First-principles data

* TiTaMn₄ (F4̄3m): r2SCAN energy above hull 46 meV/atom
* Y3CP (Cmcm): r2SCAN energy above hull 53 meV/atom, states at Fermi level 0.46 per eV per atom, unenhanced Sommerfeld coefficient 5.45 mJ/(mol K²)
* In₃Ga (Fm3̄m): r2SCAN energy above hull 103 meV/atom
* ZnIn14Ga (Cmmm): r2SCAN energy above hull 58 meV/atom
* PbAu₃O₆ (C2/m): r2SCAN energy above hull 49 meV/atom, cohesive energy 3.42 eV/atom, states at Fermi level 0.09 per eV per atom, unenhanced Sommerfeld coefficient 2.0 mJ/(mol K²), density 10.07 g/cm³, formation energy with spin-orbit coupling -0.400 eV/atom
* NaNpI6 (R-3): r²SCAN+rVV10 energy above hull 103 meV/atom
* Sc₃MnCo₂ (P4/mmm): r2SCAN energy above hull 11 meV/atom, cohesive energy 4.35 eV/atom, states at Fermi level 0.42 per eV per atom, unenhanced Sommerfeld coefficient 5.94 mJ/(mol K²), density 5.00 g/cm³
* NaTeF₆ (P312): r2SCAN energy above hull 96 meV/atom, cohesive energy 3.41 eV/atom, density 3.61 g/cm³, formation energy with spin-orbit coupling -2.321 eV/atom
* Ag₉O₂F₁₄ (P1): r²SCAN+rVV10 energy above hull 45 meV/atom
* In₂₄Sn₅ (I4̄3m): r2SCAN energy above hull 65 meV/atom
* Na₃Mg₂NpSe₆ (C2/m): r2SCAN energy above hull 32 meV/atom
* Cr3Rh4Ge (I4/mmm): r2SCAN energy above hull 7 meV/atom
* ScNb₂Mn₉ (C2/m): r2SCAN energy above hull 69 meV/atom
* Mg2In8Sn (P4/mmm): r2SCAN energy above hull 60 meV/atom
* V₃Zn₄ (P6₃/m): r2SCAN energy above hull 108 meV/atom
* Nb₂Mn₃Ir (C2): r2SCAN energy above hull 29 meV/atom, cohesive energy 5.21 eV/atom, states at Fermi level 0.91 per eV per atom, unenhanced Sommerfeld coefficient 12.84 mJ/(mol K²), density 10.01 g/cm³, formation energy with spin-orbit coupling -0.275 eV/atom
* ScAuZn (Immm): r2SCAN energy above hull 34 meV/atom
* B2 TmMg: r2SCAN energy above hull 0.0 meV/atom
* K3CeCd2O6 (C2/m): r2SCAN energy above hull 66 meV/atom, cohesive energy 4.01 eV/atom, density 5.07 g/cm³
* Mg₃In₁₂Sn (P4/mmm): r2SCAN energy above hull 48 meV/atom
* CsLiTe₂ (I4̄2d): r²SCAN+rVV10 energy above hull 83 meV/atom
* Mg3In6Sn2 (P1): r2SCAN energy above hull 102 meV/atom
* CoAuZn6 (P-1): r2SCAN energy above hull 78 meV/atom, cohesive energy 2.17 eV/atom, states at Fermi level 0.22 per eV per atom, unenhanced Sommerfeld coefficient 4.16 mJ/(mol K²), density 9.48 g/cm³, formation energy with spin-orbit coupling -0.052 eV/atom
* In₆Ga₅Sn (C2/m): r2SCAN energy above hull 86 meV/atom
* V₃Mn₄Al (Pmmm): r2SCAN energy above hull 8 meV/atom
* Ti₂Mn₃Al (P4/mmm): r2SCAN energy above hull 46 meV/atom
* VMnAl (P4/nmm): r2SCAN energy above hull 135 meV/atom
* Ti4Mn3Ga (Pmmm): r2SCAN energy above hull 34 meV/atom
* CuIn₄ (I4/mmm): r2SCAN energy above hull 30 meV/atom
* Tl₃LaNp₂S₆ (C2/m): r²SCAN+rVV10 energy above hull 13 meV/atom
* Mg3Pd2Ga7 (C2/c): r2SCAN energy above hull 3 meV/atom
* Ba2Ir2SnSi (P4mm): r²SCAN+rVV10 energy above hull 114 meV/atom, cohesive energy 5.29 eV/atom, states at Fermi level 0.43 per eV per atom, unenhanced Sommerfeld coefficient 6.06 mJ/(mol K²), density 7.62 g/cm³